Computed values

When the band of the C-C stretch of CH2 bonded to C and Si (mixed with the rock of CH3 bonded to C; C-C stretch of CH3 bonded to C; one mode per cell) at the reacting site after the step Si-H* + Si(nPr)(OMe)3 → Si-Si(nPr)(OMe)2* + MeOH on Si(100)-(2×1), with one H on each dimer atom (1.2 nm² cell) is calculated with r2SCAN+rVV10 (remark: the product may have lower forms), the vibrational frequency in the harmonic approximation is 908 cm⁻¹ and the harmonic frequency ω of the deuterated analog (D for H) is 715 cm⁻¹.

When the band of the antisymmetric C-H stretch of CH3 bonded to C (mixed with the antisymmetric C-H stretch of CH2 bonded to C and Zn; 2 modes per cell) at the reacting site after the step O-SiMe3* + ZnEt2 → O-ZnEt* + SiMe3Et (earlier: SiMe3(NMe2) binds at O-H and loses NMe2 as HNMe2) on hydroxylated α-Al2O3(0001) (15.3 bridging OH/nm²) (1.4 nm² cell) is calculated with r2SCAN+rVV10 (remark: such values missed their lab check in r2SCAN+rVV10; the product may have lower forms), the mean harmonic wavenumber weighted by IR intensity is 3034 cm⁻¹, the anharmonic wavenumber ν̃_anh (Morse approximation) is 2902 cm⁻¹ and the harmonic frequency ω of the deuterated analog (D for H) is 2245 cm⁻¹.

When a carbon–hydrogen defect pair (C_i–H_i) in cubic diamond (C) (charge 0, Cs symmetry, local vibrational mode: the 3rd highest of 7, a bend or wag of H across its bond to C) is calculated with RPBE at r2SCAN's lattice, the vibrational frequency in the harmonic approximation is 1774 cm⁻¹.

When the band of the symmetric Mo-O stretch of O bonded to Mo (one mode per cell) at the reacting site after the step O-H* + MoO2Cl2 → O-MoO2Cl* + HCl on amorphous InGaZnO4 with 6.9 OH/nm² (1.2 nm² cell) is calculated with rev-vdW-DF2 (remark: such values missed their lab check in r2SCAN+rVV10; one small patch, and a learned potential made the glass; the product may have lower forms), the vibrational frequency in the harmonic approximation is 961 cm⁻¹.

We ran HSE06-D3(BJ) on the band of the skeletal bend at CH bonded to two C and Ru (mixed with the antisymmetric Ru-C stretch of CH bonded to two C and Ru; the lower in wavenumber of 2 such; 2 modes per cell) at the reacting site after the step N-H* + RuCp2 → N-Ru(C5H5)* + CpH on β-Si3N4(0001) with NH2 and NH coverages of 6.0 and 6.0 nm⁻² (1.5 nm² cell) (remark: such values missed their lab check in r2SCAN+rVV10; the product may have lower forms) and found that its mean harmonic wavenumber weighted by IR intensity is 603 cm⁻¹.

When the band of the Si-O stretch of OH bonded to Si (mixed with the bend of OH bonded to Si; motion of the slab's own bonds; 6 modes per cell) at the reacting site before the step O-H* + HfCp2Me2 → O-Hf(C5H5)2Me* + CH4 on SiO2(101) (α-cristobalite, 4.9 single silanols/nm²) (1.6 nm² cell) is calculated with r2SCAN+rVV10 (remark: such values missed their lab check in r2SCAN+rVV10), the mean harmonic wavenumber weighted by IR intensity is 916 cm⁻¹ and the harmonic frequency ω of the deuterated analog (D for H) is 880 cm⁻¹.

We ran r2SCAN+rVV10 on the band of the Si-O stretch of OH bonded to Si (the higher in wavenumber of 2 such; one mode per cell) at the reacting site after the step O-H* + Hf(NMe2)4 → O-Hf(NMe2)3* + HNMe2 on 4H-SiC(0001) passivated with one OH group per surface silicon (1.0 nm² cell) (remark: an idealized termination; the product may have lower forms) and found that its vibrational frequency in the harmonic approximation is 913 cm⁻¹ and its harmonic frequency ω of the deuterated analog (D for H) is 910 cm⁻¹.

When the band of the skeletal bend at Si bonded to three F and Mo (mixed with the Mo-F stretch of F bonded to Mo and Si; the lower in wavenumber of 2 such; one mode per cell) at the reacting site before the step F* + SiF3* → SiF4 (earlier: SiF4 dissociates at its bond to F) on bare Mo(110) (1.1 nm² cell) is calculated with r2SCAN+rVV10 (remark: such values missed their lab check in r2SCAN+rVV10), the vibrational frequency in the harmonic approximation is 312 cm⁻¹.